First-principles data

PBEsol ΔSCF on r²SCAN+rVV10 geometries run on a-SiO2 functionalized with OH at 4.1 groups/nm², O atom (bonded to C and Hf; one of 3 alike) of intact adsorbed Hf(OMe)4, coverage 0.69 per nm² (remark: not checked against measurements; one small patch, and a learned potential made the glass; the surface is metastable, as it has a lower form) finished: core-level O 1s binding-energy shift (relative to O bonded to C and Hf in gaseous Hf(OMe)4) = -0.15 eV
r²SCAN run on non-crystalline In-Zn oxide of metal composition In:Zn = 1:1, Zn atom (neighbours O at 1.93, 1.97 and 2.01 Å; nearest metal Zn at 2.78 Å; 1.67 Å from the defect) with the most spin in its sphere at an O vacancy (charge +1; the missing O was bonded to 1 In and 2 Zn; nearest metals Zn at 1.7 Å, Zn at 1.9 Å, In at 2.1 Å, Zn at 3.4 Å and Zn at 3.5 Å) (remark: not checked against measurements; a learned potential made the glass; the isotropic part lacks core polarization; this form is never the stable one in HSE06) finished: isotropic ⁶⁷Zn hyperfine coupling = 228 MHz, principal ⁶⁷Zn hyperfine value (smallest in size) = 217 MHz, principal ⁶⁷Zn hyperfine value (middle in size) = 219 MHz, principal ⁶⁷Zn hyperfine value (largest in size) = 246 MHz
LAK on r²SCAN geometries run on amorphous InGaZnO4 (cooled at 270 K/ps), O atom (bonded to 1 In and 2 Ga; 3.17 Å from the defect) at an O vacancy (charge +2; the missing O was bonded to 1 In, 1 Ga and 2 Zn; nearest metals In at 2.2 Å, Ga at 2.4 Å, Zn at 2.4 Å, Zn at 2.5 Å and In at 3.6 Å) (remark: such values missed their lab check; a learned potential made the glass) finished: quadrupole coupling C_Q of ¹⁷O = 5.67 MHz
PBEsol on HSE06 geometries run on Si (silicon), substitutional Zn impurity adjacent to a substitutional Zn impurity (Zn_Si–Zn_Si), charge +1, spin 1/2, about C2h symmetry, nucleus: Si with 3 Si at 2.33 to 2.36 Å and 1 Zn at 2.41 Å, 4.05 Å from the atom with the most spin, mean of 4 alike (remark: probably depends on the cell's size; sensitive to the k-mesh) finished: net spin on the atom (in its Voronoi cell) = 0.026 electrons
GGA-PBEsol run on interstitial H at the Σ5 (210)[001] symmetric tilt grain boundary in L12 Al3Sc, one solute atom per 1.12 nm² (remark: not checked against measurements) finished: Rice-Wang change in the work of separation per solute atom (negative if embrittling) (solute left where the cleavage finds it) = -0.46 eV
RPBE//r²SCAN+rVV10 run on β-Si3N4(0001) with a mixed termination of 6.0 NH2 nm⁻² and 6.0 NH nm⁻², etch step (*N)2(*NH)TiF + HF(g) + H2O(g) → (*N)2TiF2···*NH2 + H2O(g) (HF adding across the Ti-N back bond (to *NH), with H2O as the proton's relay; Ti in place of the reacting Si atom), 1.50 nm² cell (remark: not checked against measurements) finished: co-adsorption energy of both molecules before reaction (negative if bound) = -0.73 eV, reaction energy (from the separated reactants to the separated products) = -0.35 eV, reaction energy (from the separated reactants to the adsorbed products, before desorption) = 0.10 eV, desorption energy of the gaseous product = -0.45 eV
r²SCAN run on silicon substituted for aluminum at the (112)[1-10] symmetrical tilt grain boundary in theta-CuAl2, substituting for Al 1.3 Å from the boundary plane, one solute atom per 0.83 nm² (remark: not checked against measurements) finished: segregation energy from a substitutional site in bulk CuAl2 (negative if bound) = 0.04 eV
RPBE on r²SCAN geometries run on WSi2 (I4/mmm), Mo migration by the vacancy mechanism, on W's site, paired with a vacancy of W, rich limits set by the pure elements or spontaneous vacancies, ignoring other compounds (remark: the same calculation in r2SCAN missed its lab check; may not be converged with the cell's size; a structure wasn't relaxed in its final electronic state; an upper bound; diffusion in real samples may be far faster) finished: activation energy of diffusion with equilibrium vacancies (W-rich) = 9.42 eV, activation energy of diffusion with equilibrium vacancies (Si-rich) = 8.51 eV
DD-PBE0 on HSE06 geometries run on 4H-SiC (P63mc), N on C's site next to interstitial H, 4H polytype, charge +1, spin 1/2, on the quasi-cubic site of C, about Cs symmetry, nucleus: C with 4 Si at 1.87 to 1.90 Å, 2.32 Å from the atom with the most spin, mean of 2 alike (remark: this charge is never the stable one) finished: isotropic ¹³C hyperfine coupling a = 16.2 MHz, axial ¹³C hyperfine coupling b (A∥ = a + 2b) = 4.69 MHz, net spin on the atom (in its Voronoi cell) = 0.042 electrons
LC-ωPBE-D3(BJ)/SMD//B3LYP-D4 run on aqueous cleavage of the Ge-H bond of GeH(GeH3)2-H (a cluster model of germanium) by HF with HCl, 3 further explicit waters, etchant at 1 mol/L, its parts already together, direct path with no adduct (remark: this method missed its lab check; ωB97M-V's barriers for Ge and SiGe are far above those from measured etch rates) finished: Gibbs energy barrier at 25 °C (largest rise from the reactants or any minimum reached first) = 126.5 kJ/mol, log10 of the Eyring rate per bond in s⁻¹ (25 °C, 1 mol/L of preassociated etchant) = -9.4
r²SCAN run on Y3Ag3Ga8 (Immm), axes a < b < c finished: lattice constant a = 4.280 Å, lattice constant b = 9.507 Å, lattice constant c = 12.927 Å
LAK on r²SCAN geometries run on amorphous 2:2:1 indium-gallium-zinc oxide, O atom (bonded to 2 In, 1 Ga and 1 Zn; 2.77 Å from the defect) at interstitial H (charge -1; as H on metal; nearest metals In at 1.7 Å, Ga at 2.5 Å, Ga at 2.6 Å, Zn at 3.2 Å and Ga at 3.3 Å) (remark: such values missed their lab check; a learned potential made the glass; usually not the lowest form at this charge; includes a lasting rearrangement of the glass) finished: quadrupole coupling C_Q of ¹⁷O = 5.89 MHz
r²SCAN+rVV10 run on CF4/CoSi2(111) adsorption system, bare substrate with Si-Co-Si trilayer termination, coverage 0.91 per nm², intact (remark: not checked against measurements) finished: adsorption energy (negative if bound) = -0.18 eV
r²SCAN+rVV10 run on Pca21-phase HfO2 doped with 12.5% Al and 6.25% Ti (cation-site basis) and containing 3.12% compensating O vacancies (O-site basis), stress-free, one quasi-random Hf26Al4Ti2O62 cell, uniform polarization reversal through the tetragonal structure (remark: not checked against measurements; the polar phase is strongly distorted; includes an atom's hop to another site; the tetragonal structure is distorted) finished: switching barrier = 22.4 meV per formula unit, energy of the reversed state relative to the start, with the dopants left in place = 5.0 meV per formula unit, spontaneous polarization (half the charge switched along c) = 32.2 μC/cm²
RPBE ΔSCF on r²SCAN+rVV10 geometries run on Ru(0001) with one fcc-bound H atom per top-layer Ru atom, Ti atom (in C8H25N4Ti, which has no bond to the surface; bonded to 4 N) of reacted Ti(NMe2)4 (turned into C8H25N4Ti (with H from the slab, with no bond to the surface)), coverage 0.99 per nm² (remark: not checked against measurements; other products may be lower; a charge-transfer final state, so the main line may lie higher; less sure for a transition metal in a compound) finished: core-level Ti 2p3/2 binding-energy shift (relative to Ti bonded to 4 N in gaseous Ti(NMe2)4, after adding the adsorbate-free surface's work function) = -0.04 eV
r²SCAN with spin–orbit coupling + Boltzmann transport with a constant mean free path run on LuNiGa2 (Cmcm), r2SCAN structure, axes a < c < b (remark: the same calculation in r2SCAN missed its lab check) finished: ordinary weak-field Hall coefficient at 295 K (negative if electron-like) (field along a) = 1.87 ×10⁻¹⁰ m³/C, ordinary weak-field Hall coefficient at 295 K (negative if electron-like) (field along b) = 6.51 ×10⁻¹⁰ m³/C, ordinary weak-field Hall coefficient at 295 K (negative if electron-like) (field along c) = 2.65 ×10⁻¹⁰ m³/C, ordinary weak-field Hall coefficient at 295 K (negative if electron-like) (averaged over directions) = 3.68 ×10⁻¹⁰ m³/C